Computed values

With r2SCAN+rVV10, we obtain for Bi2GaAlO6 in Cm a volume of 12.3 Å³/atom.
With HSE06, we obtain for Li<sub>4</sub>AlVN<sub>4</sub> in P2/m (no spin) a volume of 8.2 Å³/atom.